Calculated properties

| crystal | symmetry | system | method | remark | result |
|---|---|---|---|---|---|
| Sr2CeWS6 | P4/mmm | at 2 GPa | PBE | - | DOS spin polarization near EF -1.17 % |
| CdZrNSb | P3m1, #156 | - | PBE | doubtful | DOS near EF (about ±0.2 eV) 0.072 states/eV per atom |
| CeOTe | P3m1, #156 | +0.8% (11-20) biaxial strain | PBE | - | maximum local spin moment 0.153 μ_B; E(ε) − E(0) 0.306 meV atom⁻¹; half-trace of the in-plane stress tensor (compression negative) 0.289 GPa |
| cubic CsCdCl3 | Pm-3m | - | PBEsol | without LO-TO splitting | top zone-centre optical mode 235 cm⁻¹ |